Calculated properties

gaseous AsH(OH), name: hydrido(hydroxo)arsenic
functional: ωB97X-D3(BJ)
Hirshfeld charge on the As atom: 0.15 e
Hirshfeld charge on the lone H on the central As: -0.02 e
Hirshfeld charge on the hydroxo ligand: -0.13 e
Hirshfeld spin population on the As atom: 0.85
Hirshfeld spin population on the lone H on the central As: 0.03
Hirshfeld spin population on the hydroxo ligand: 0.13

gaseous AsO(OH), name: hydroxooxoarsenic
functional: ωB97X-D3(BJ)
Hirshfeld charge on the As atom: 0.51 e
Hirshfeld charge on the lone O on the central As: -0.39 e
Hirshfeld charge on the hydroxo ligand: -0.11 e

gaseous AsCl2Br⁺, doublet, cation of: bromodichloroarsine
functional: ωB97X-D3(BJ)
Hirshfeld charge on the As atom: 0.54 e
Hirshfeld charge on each Cl atom: 0.12 e
Hirshfeld charge on the Br atom: 0.21 e
Hirshfeld spin population on the As atom: 0.45
Hirshfeld spin population on each Cl atom: 0.16
Hirshfeld spin population on the Br atom: 0.23

gaseous AsH2(tBu), name: (tert-butyl)arsine
functional: ωB97X-D3(BJ)
Hirshfeld charge on the As atom: 0.08 e
Hirshfeld charge on each lone H on the central As: -0.03 e
Hirshfeld charge on the tert-butyl ligand: -0.03 e